Calculated properties

harmonic transition-state theory on RPBE//rev-vdW-DF2 run on the reaction cyclo[CCHCHCHCHCH]* → cyclo[CCCHCHCHCH]* + H* on Pt(111) finished: log₁₀ of the forward rate constant kf (s⁻¹) at 200 °C = 12.2, log₁₀ of the forward rate constant kf (s⁻¹) at 300 °C = 12.7, log₁₀ of the forward rate constant kf (s⁻¹) at 400 °C = 13.0, lg(k_rev/s⁻¹) at 300 °C, site-normalised, unit coverages = 5.8
PBE0-D3(BJ)//ωB97X-D3(BJ) run on gas-phase DEA channel YCl3(thf) + e⁻ → YCl3⁻ + THF, thf: tetrahydrofuran (remark: not checked against measurements) finished: reaction threshold energy from thermochemistry at 0 K = 0.00 eV
RPBE + harmonic transition-state theory on rescaled r2SCAN geometries and vibrations run on MoN (space group Pnma), B migration by the interstitial mechanism, at rest B takes a site of N and pushes that atom out, in the fastest direction, along [001] (remark: not checked against measurements; most of the impurity would be trapped at vacancies, so a measured diffusivity would be lower) finished: log10 of the diffusion coefficient in m²/s at 100 °C = -23.9, log10 of the diffusion coefficient in m²/s at 400 °C = -16.0, log10 of the diffusion coefficient in m²/s at 800 °C = -12.3, effective activation energy of diffusivity, −kB d(ln D)/d(1/T), at 400 °C = 1.31 eV, log₁₀[D₀/(m² s⁻¹)] at 400 °C = -6.2
r2SCAN on HSE06 geometries run on ZB gallium arsenide, tellurium–vacancy complex (TeAs–VGa), q = 0, S = 1, approx. C3v (remark: the ground state is unsure; probably depends on the cell's size) finished: spin population summed over all As atoms = 1.73 electrons, spin population summed over all Ga atoms = 0.26 electrons, spin population summed over all Te atoms = 0.02 electrons
LAK on r2SCAN geometries run on amorphous In-Zn mixed oxide with a molar In-to-Zn ratio of 5:1, In atom (bonded to 5 O; 2.83 Å from the defect) at an O vacancy holding one H (charge +1; as H on metal; the missing O was bonded to 3 In; nearest metals In at 1.9 Å, In at 2.0 Å, In at 2.1 Å, Zn at 3.5 Å and In at 3.5 Å) (remark: such values missed their lab check, which had only other elements; a learned potential made the glass) finished: QCC C_Q for In-115 = -187 MHz
r2SCAN + one-dimensional multiphonon theory with HSE06 coupling run on wurtzite GaN (space group P63mc), Fe on Ga's site next to a vacancy of N, net spin 5 μB at charge +1 and 4 μB at charge 0 (remark: the carrier changes its orbital on the way; other routes probably dominate; such values missed their lab check badly, and real capture can be far faster) finished: σp (direct multiphonon, 300 K, q = 0) = 4e-19 cm²
ωB97M-V/SMD//B3LYP-D4 run on In–O bond cleavage in In(OH)2(H2O)-OIn(OH)2(H2O) (a cluster model of In2O3) by HF together with H3O⁺ in aqueous solution, microsolvated by 3 additional H2O, c(preassociated etchant) = 1 mol/L, entering ligand first adds to the metal center (remark: this method missed its lab check; includes the metal's uptake of water; the metal may hold too few waters; forms with a further bridge, which can be much lower, were left out) finished: electronic energy of the second saddle point (2 H transferred) relative to the separated-reactant asymptote = -170.9 kJ/mol, IM2 electronic energy vs. isolated reactants (non-water ligand added to metal, target bond unbroken) = -184.0 kJ/mol, electronic energy change from the separated reactants to transition state 3 (In-O bond dissociation) = -176.2 kJ/mol
CCSD(T)//ωB97X-D3(BJ) run on the gas-phase ion-pair formation e⁻ + Ti(NMe2) → Ti⁻ + NMe2⁺ (rearranged) + e⁻ (remark: not checked against measurements; a ground state's spin is unsure) finished: reaction threshold energy from thermochemistry at 0 K = 8.65 eV
r2SCAN ΔSCF on r2SCAN+rVV10 geometries run on amorphous HfO2 surface at a coverage of 6.7 OH per nm², N atom (in C6H17HfN2O; bonded to 2 C and Hf; one of 2 alike) of the adsorbed product of the step O-Hf(NEtMe)3* + H2O → O-Hf(NEtMe)2(OH)* + HNEtMe (earlier: Hf(NEtMe)4 binds at O-H and loses NEtMe as HNEtMe), coverage 0.84 × 10¹⁴ cm⁻² (remark: its lab check passed, but had no case like this; one small patch, and a learned potential made the glass; the product may have lower forms) finished: N 1s core ionization energy (relative to the vacuum level of the surface with no adsorbate, calibrated using one experimental peak) = 401.69 eV
r2SCAN run on TiAlN2 (space group I41/amd), interstitial Mg, an ordered alloy (remark: not checked against measurements; a lower, disordered structure isn't counted; it pushes an atom of Al off its site) finished: Mg defect formation energy (reference: elemental bulk Mg) = 8.56 eV
HSE06 run on hexagonal lanthanum oxide (space group P-3m1), fluorine–germanium complex (FO–GeLa), charge -1, spin 1/2, on the O site with 4 La at a mean 2.39 Å, about C1 symmetry, nucleus: O with 3 La at 2.25 to 2.34 Å, 2.65 Å from the atom with the most spin (remark: this charge is never the stable one) finished: ¹⁷O isotropic hyperfine coupling constant = -9.65 MHz, anisotropic part b of the ¹⁷O hyperfine interaction (A∥ = a_iso + 2b) = -6.11 MHz, electric quadrupole interaction constant eQV_zz/h of O-17 = -1.29 MHz, η_EFG = 0.83, Voronoi spin population of the atom = 0.052 electrons, l = 0 projected spin population in the atom's PAW sphere = 0.001 electrons
rev-vdW-DF2 run on Ta-terminated (0001) face of θ-TaN, ordered monolayer of the phosphonic acid C18H39O3P (R-PO(OH)2 → RPO3H* + ½ H2, R = octadecyl), areal density 3.36 nm⁻², 1-molecule supercell (remark: not checked against measurements) finished: Φ_bare = 5.28 eV
HSE06//r2SCAN+rVV10 run on F-substituted rutile GeO2(110) (initially bare, 2.8 O/nm² replaced, 2 F per O), 1.07 nm² slab cell (remark: sensitive to the slab's thickness) finished: vacuum-referenced VBM of the slab's upper half = -10.05 eV, E_LUMO − E_vac for the upper half of the slab = -5.67 eV
DD-PBE0 on HSE06 geometries run on α-quartz SiO2 (space group P3221), B on Si's site next to interstitial K, charge +1, spin 1/2, about C1 symmetry finished: spin population summed over all B atoms = 0.00 electrons, spin population summed over all K atoms = 0.00 electrons, spin population summed over all O atoms = 1.01 electrons, spin population summed over all Si atoms = 0.00 electrons
RPBE//r2SCAN+rVV10 run on TiN(111) where the next N layer is entirely NH, reaction N-H* + ZrCl4 → N-ZrCl3* + HCl (first ligand exchange), in-plane supercell area 0.93 nm² (remark: not checked against measurements) finished: precursor-state adsorption energy before reaction (negative = bound) = 0.32 eV, reaction energy ΔE, separated reactants → separated products = 0.09 eV, energy change from separated reactants to products still adsorbed on the surface = 0.05 eV, ΔE_des of the gaseous product = 0.04 eV
ωB97X-D3(BJ) run on transition state for the oxidative addition reaction Ru(CO)3 + HF → RuHF(CO)3 in the gas phase, singlet reaction channel finished: unsigned imaginary frequency νi = 1194 cm-1, Hirshfeld charge of the first reactant fragment = 0.20 e
binary-encounter-Bethe (BEB) theory on G0W0 levels//ωB97X-D3(BJ) run on gaseous Zn(SiMe3), name: (trimethylsilyl)zinc (remark: not checked against measurements) finished: electron-impact ionisation rate coefficient for Maxwellian electrons at kT = 2 eV = 1.4e-15 m³/s, electron-impact ionisation rate coefficient for Maxwellian electrons at kT = 3 eV = 7e-15 m³/s, electron-impact ionisation rate coefficient for Maxwellian electrons at kT = 5 eV = 3.3e-14 m³/s, electron-impact ionisation rate coefficient for Maxwellian electrons at kT = 10 eV = 1.4e-13 m³/s
r2SCAN+rVV10//rev-vdW-DF2 run on dissociation of Ru(C6H6)(chd)* into Ru(cyclo[CCHCHCHCHCH])(chd)* and H* on Ru(0001) predosed with 7.5 CO per nm², 1.59 nm² cell, chd: 1,3-cyclohexadiene (remark: the same calculation in rev-vdW-DF2 missed its lab check on clean surfaces' barriers; an adsorbate's ring lies on the surface, and has nearly left its metal) finished: reverse barrier referenced to the products adsorbed separately = 2.79 eV
r2SCAN + one-dimensional multiphonon theory with HSE06 coupling run on diamond cubic silicon, boron–chromium complex (B_Si–Cr_i), net spin moment: 4 μB for charge +1, 5 μB for charge 0 (remark: one charge would lose its carrier to a band; such values missed their lab check badly, and real capture can be far faster) finished: σp (direct multiphonon, 300 K, q = 0) = 7.4e-17 cm²
r2SCAN+rVV10 run on β-PbF2 (111) facet, top Pb atom (originally bonded to 7 F) carrying 2 Me2amd (the surface has 2 F fewer; Me2amd = N,N'-dimethylacetamidinate), 1.35 nm² slab cell finished: QTAIM charge of the Pb atom = 1.48 e, net Bader charge of all ligands = -1.39 e, outward shift of the Pb atom = 0.03 Å, length of the shortest bond between Pb and a surface atom = 2.40 Å, number of surface atoms still bonded to the Pb atom = 3
r2SCAN run on amorphous In-Ga-Zn oxide (In:Ga:Zn = 1:4:1), O atom (bonded to 1 In and 2 Ga; 2.53 Å from the defect) at an O vacancy holding one H (charge +1; as H on metal; the missing O was bonded to 3 Ga; nearest metals Ga at 1.7 Å, Ga at 1.9 Å, Ga at 2.4 Å, Ga at 3.6 Å and Ga at 3.8 Å) (remark: such values missed their lab check; a learned potential made the glass) finished: NQCC C_Q for ¹⁷O = 5.44 MHz, quadrupolar asymmetry = 0.49
BEEF-vdW on rev-vdW-DF2 geometries run on (111) face of bare aluminum, ordered monolayer of the phosphonic acid C7H9O3P (R-PO(OH)2 → RPO3H* + ½ H2, R = benzyl), areal density 3.63 nm⁻², 1-molecule supercell (remark: not checked against measurements) finished: Φ_bare = 4.29 eV
RPBE on rescaled r2SCAN geometries run on TiSi (space group Pnma), free-standing 0.82 nm diameter [001] nanowire, 18 atoms per repeat, as Ti9Si9 finished: lowest signed atom-resolved magnetic moment (positive along the largest moment) = -0.16 μ_B, summed site magnetic moments Σm_i per 18-atom cell = 0.34 μ_B
r2SCAN run on theta-alumina, oxygen-site nitrogen (NO), 3-coordinate O site, mean O–Al bond length 1.79 Å, spin-only moments 1 μB (charge 0) and 0 μB (charge -1), charge -1 in a higher-lying local minimum (remark: such values missed their lab check) finished: relaxation energy in charge state 0, from the equilibrium geometry of charge state -1 = 1.24 eV, S (q = 0, from the q = -1 geometry) = 17, effective phonon energy ħΩ in charge state 0, along the 0/-1 configuration coordinate = 64 meV, relaxation energy in charge state -1, from the equilibrium geometry of charge state 0 = 1.29 eV, S (q = -1, from the q = 0 geometry) = 17, effective phonon energy ħΩ in charge state -1, along the 0/-1 configuration coordinate = 68 meV
ωB97M-V//ωB97X-D3(BJ) run on gas-phase insertion MoHCp(CO)3 + SiH2 → Mo(SiH3)Cp(CO)3 (remark: this method missed its lab check on transition metals' reaction enthalpies) finished: heat of reaction ΔH at 298 K = -261.7 kJ/mol, Gibbs free energy of reaction at 100 °C and 1 bar = -199.4 kJ/mol, Gibbs free energy of reaction at 200 °C and 1 bar = -182.6 kJ/mol, Gibbs free energy of reaction at 300 °C and 1 bar = -165.8 kJ/mol, Gibbs free energy of reaction at 400 °C and 1 bar = -149.2 kJ/mol
r2SCAN run on amorphous In-Ga mixed oxide with a molar In-to-Ga ratio of 1:5, In atom (bonded to 6 O; 3.48 Å from the defect) at an O vacancy holding two H (charge +2; as one H on metal and a hydroxyl; the missing O was bonded to 3 Ga; nearest metals Ga at 1.9 Å, Ga at 2.2 Å, Ga at 2.3 Å, In at 3.5 Å and Ga at 3.7 Å) (remark: not checked against measurements; a learned potential made the glass; without the cell's charged background, about 0.2 eV higher per unit of positive charge; with the core hole its sign may differ) finished: initial-state chemical shift of the In 1s binding energy from its mean in the defect-free film = 0.14 eV, initial-state In 1s core-level binding energy shift relative to the same atom in the defect-free structure = -0.11 eV
LAK on r2SCAN geometries run on amorphous Ga2O3, H atom (of a hydroxyl; nearest O at 1.009 and 1.62 Å; its O has Ga at 1.86 Å (which has 4 O), Ga at 1.95 Å (5 O)) at interstitial H (charge +1; as a hydroxyl; nearest metals Ga at 2.4 Å, Ga at 2.4 Å, Ga at 2.6 Å, Ga at 2.7 Å and Ga at 3.4 Å) (remark: such values missed their lab check, which had only other elements; a learned potential made the glass) finished: quadrupolar coupling C_Q(²H) = 0.171 MHz, quadrupolar asymmetry = 0.08
transition-state theory with Eckart tunneling on PBE0-D3(BJ)//ωB97X-D3(BJ) run on gas-phase abstraction Co(Me-amd)2 + H → Co(CH3NC(CH3)NCH2)(Me-amd) + H2, Me-amd: N,N'-dimethylacetamidinate (remark: not checked against measurements; spin-contaminated; part of the path wasn't followed, so the barrier may be higher; overstated, as the saddle lies below the reactants) finished: log₁₀ of the rate coefficient in cm³ molecule⁻¹ s⁻¹ at 100 °C in the high-pressure limit = -8.8, log₁₀ of the rate coefficient in cm³ molecule⁻¹ s⁻¹ at 200 °C in the high-pressure limit = -9.2, log₁₀ of the rate coefficient in cm³ molecule⁻¹ s⁻¹ at 300 °C in the high-pressure limit = -9.5, log₁₀ of the rate coefficient in cm³ molecule⁻¹ s⁻¹ at 400 °C in the high-pressure limit = -9.8
PBEsol on HSE06 geometries run on monoclinic zirconia (space group P21/c), zirconium-site ruthenium (RuZr), charge +1, spin 3/2, about C1 symmetry, nucleus: Zr with 7 O at 2.05 to 2.33 Å, 3.37 Å from the atom with the most spin (remark: hardly checked against measurements for such a metal; the isotropic part is numerically unsure by about 3 MHz; the isotropic part lacks core polarization) finished: ⁹¹Zr isotropic hyperfine coupling constant = -5.30 MHz
r2SCAN run on an As vacancy with added H near the interface of Al2O3 on As-terminated In0.5Ga0.5As(001), 1.1 Å into the In0.5Ga0.5As from interface 1, the upper As-terminated (001) face of In0.5Ga0.5As against Al2O3 (remark: one site in one model; one charge is only metastable; the passivant doesn't stay bonded at the defect; its depth differs with its charge; the same calculation in HSE06 missed its lab check) finished: +4/+2 trap level above the In0.5Ga0.5As valence band edge = -0.86 eV
r2SCAN+rVV10 run on O vacancy near the interface of SiO2 on both polar faces of 4H-SiC, 5.2 Å into the amorphous SiO2 from interface 1, the Si face, (0001), of 4H-SiC against SiO2, total charge 0, reaction: Si-Si + NH3 → Si-NH2 + H-Si (remark: one path at one site in one model; an end point may not be fully relaxed; more than one step, with one saddle converged; the path dips below its start; the reactants have a lower arrangement; not checked against measurements) finished: activation energy of the forward reaction = 0.72 eV
PBEsol run on diffusion of the interstitial N along the (112)[1-10] symmetric tilt grain boundary in C11b MoSi2 (remark: not checked against measurements) finished: energy of the defect at the boundary minus that of the same defect in bulk MoSi2 = -1.21 eV